## TiNbTc in Pnma
DFT-r2SCAN results
energy of formation: -0.4 eV/atom

## K₅CuAs₂ in P6₃/mmc, hexagonal
DFT-HSE06 results
calculated band gap: 1.0 eV